Computed values

Formula & Case & Method & Remark & Activation energy from the adsorbed reactant [eV] \\
\hline
reaction SiH2I2* → SiHI2* + H* on Si-terminated PtSi(011) (axes b < a < c) precovered with 17.7 Pt per nm² & 1.58 nm² cell & optB88-vdW//rev-vdW-DF2 & the same calculation in rev-vdW-DF2 missed its lab check on clean surfaces' barriers; an adsorbed state may be short-lived; it may split as it lands; the saddle is mainly another motion than the bond's breaking & 0.03 \\
reaction dmap* → CH3N(CH3)CH2C(CH3)O* + H* on Al/Ni-terminated NiAl(110) precovered with 2.4 dmap per nm² & 1.64 nm² cell, dmap: 1-dimethylamino-2-propoxide & RPBE//rev-vdW-DF2 & the layer rearranges into a higher form than its reference, and a lower one may exist; the layer has a lower arrangement that the search missed & 1.29 \\